DFT results

crystal, case, method, remark, result
bare W(100), "one impact of a neutral 25 eV He atom, incident along the normal, on a line that passes 1.18 Å from W at the top and 1.37 Å from W 1.5 Å below the top, slab at 0 K, depths below the host's highest atom, negative above it", r2SCAN molecular dynamics, "one trajectory, not a mean", distance from the projectile to the nearest atom at 0.4 fs 3.48 Å; distance from the projectile to the nearest atom at 2.2 fs 2.88 Å; distance from the projectile to the nearest atom at 4.1 fs 2.30 Å; distance from the projectile to the nearest atom at 6 fs 1.78 Å; distance from the projectile to the nearest atom at 8 fs 1.38 Å; distance from the projectile to the nearest atom at 10.1 fs 1.37 Å
"bare Si(100), with buckled dimers (p(2×2))", "one impact of a neutral 50 eV Ar atom, incident along the normal, aimed at a point 0.1 Å from the middle of the widest gap between the top atoms, on a line that passes 2.00 Å from Si 1.4 Å below the top and 0.10 Å from Si 2.7 Å below the top, slab at 0 K, depths below the host's highest atom, negative above it", r2SCAN molecular dynamics, "one trajectory, not a mean", distance from the projectile to the nearest atom at 26.6 fs 1.37 Å; distance from the projectile to the nearest atom at 29.8 fs 1.58 Å; distance from the projectile to the nearest atom at 177.4 fs 2.69 Å; distance from the projectile to the nearest atom at 345.4 fs 2.75 Å; distance from the projectile to the nearest atom at 495.4 fs 3.11 Å; distance from the projectile to the nearest atom at 609.4 fs 3.82 Å